Computed values

- Ti$_{3}$ScC$_{4}$ [#65], ε$_{biax}$ = -3% in the (010) plane: LDA density of states within about 0.2 eV of the Fermi level 0.249 states/eV per atom
- Ti$_{2}$YLaO$_{6}$ [#225]: PBEsol energy of formation -3.22 eV per atom